Calculated properties

With r2SCAN, we obtain for ZrOsB4 (zirconium osmium boride) [Pbam, orthorhombic] a shear modulus of 172 GPa and a Young's modulus of 429 GPa.